Simulation summary

crystal, system, functional, remark, result
otherwise H-covered Ge(001) with a (2×1) reconstruction, "reaction Ge2H6(g) → GeH3* + GeH3* (dissociative adsorption) at the two atoms of one dimer (bare Ge and bare Ge), cell cross-section 2.56 nm² parallel to the surface", transition-state theory on RPBE//r²SCAN+rVV10, r2SCAN+rVV10 missed its lab check on barriers, "log10 of the rate of crossing the barrier in s⁻¹ (from the gas at 1 Torr, per free site, 300 °C) -7.0; log10 of the rate of crossing the barrier in s⁻¹ (from the gas at 1 Torr, per free site, 400 °C) -5.7; log10 of the rate of crossing the barrier in s⁻¹ (from the gas at 1 Torr, per free site, 500 °C) -4.7"
sphalerite TeZn, "Cd atom occupying a Zn lattice site, 1 × 10²⁰ neutral defects per cubic centimeter", HSE06 (partly with r²SCAN force constants) + T-matrix and Boltzmann transport, the same calculation in r2SCAN missed its lab check; a lower structure may have been missed; this charge state may not be the stable one, lattice thermal conductivity at 300 K (free paths limited by boundaries to 20 nm) 2.64 W/(m K); lattice thermal conductivity at 300 K (free paths limited by boundaries to 100 nm) 5.40 W/(m K); lattice thermal conductivity at 300 K (free paths limited by boundaries to 1000 nm) 10.4 W/(m K)
Ir(111) surface with a 1/4 ML (2×2) oxygen overlayer in fcc hollow sites, "Cl atom (in ClSi; bonded to Si) of reacted SiH3Cl (split into ClSi (on Ir and O), 2 × H (on Ir) and OH (with O from the slab, with no bond to the surface)), surface concentration Γ = 0.98 nm⁻²", r²SCAN+rVV10, other products may be lower, bond length Cl-Si 2.04 Å; height above the adsorbate-free surface's top heavy atom 2.2 Å
amorphous HfO₂ surface at a coverage of 6.7 OH per nm², "intact adsorbed Si(OEt)4, surface concentration Γ = 0.84 nm⁻²", r²SCAN on r²SCAN+rVV10 geometries, "one small patch, and a learned potential made the glass; a bond of the surface opens", shift of the vacuum level by the adsorbate (relative to the adsorbate-free surface) -0.40 eV
clean Si-Co-Si trilayer-terminated CoSi₂(111), "Si atom (in SiH3; bonded to 3 H, and to Co of the surface) of reacted SiH4 (split into SiH3 (on Co) and H (on Co and Si)), surface concentration Γ = 0.91 nm⁻²", PBEsol ΔSCF on r²SCAN+rVV10 geometries, not checked against measurements; other products may be lower, "core-level Si 2p3/2 binding-energy shift (relative to Si bonded to 4 H in gaseous SiH4, after adding the adsorbate-free surface's work function) -2.65 eV"
a-InGaZnO (In:Ga:Zn = 2:2:1) with one O atom replaced by Cl, at an O position whose bonds measured 1.82 and 1.86 Å to Ga and 1.95 Å to Zn before the defect was introduced, HISS, a learned potential made the glass; not checked against measurements; one site in one model; includes a lasting rearrangement of the glass, transition level below conduction band (+1/-1) -0.15 eV
a 2-atom Rh cluster on bare wurtzite ZnO(10-10), "lowest form found, unreacted with the surface", HSE06+D3(BJ)//r²SCAN+rVV10, the same calculation in r2SCAN+rVV10 missed its lab check; rests on an intact structure that is metastable against reacting with the surface, binding energy per atom against isolated adatoms (positive if bound) 0.63 eV; energy to detach one atom as an isolated adatom 1.26 eV; binding energy per atom against free atoms (positive if bound) 2.62 eV
the gas-phase dissociative ionization e⁻ + ScHEt2 → ScHEt⁺ + C2H5 + 2 e⁻, -, ωB97M-V//ωB97X-D3(BJ), not checked against measurements, thermochemical threshold energy at 0 K 8.72 eV